## Ti$_{3}$FeTe$_{6}$ (titanium iron telluride) (space group R$\bar{3}$, rhombohedral)
PBEsol results
elastic stiffness c33: 126.3 GPa
elastic stiffness c44: 75.55 GPa
ν (Hill average): 0.209
aggregate compressional wave velocity V$_{P}$: 4.357 km/s
transverse elastic wave velocity in the polycrystal: 2.642 km/s
θ$_{D}$ from elastic constants: 309.9 K

## Sr2Bi2O2Se3 (space group C2/m), +3% biaxial strain in the (001) plane
PBEsol results
energy relative to the unstrained structure: 11.18 meV atom⁻¹
average in-plane normal stress (+ tensile, − compressive): 2.392 GPa

## Sc$_{5}$SnTe$_{4}$ (scandium tin telluride) (space group I4/m, tetragonal)
TPSS results
remark: doubtful: it includes the strain energy of another functional's geometry
E$_{form}$: -1.10 eV per atom

## Zr$_{2}$SnC (zirconium tin carbide) (space group P6$_{3}$/mmc, hexagonal), at the lattice parameters of Zr$_{2}$GeC
r²SCAN+SOC results
remark: doubtful
density of states within about 0.2 eV of the Fermi energy: 0.309 states/eV per atom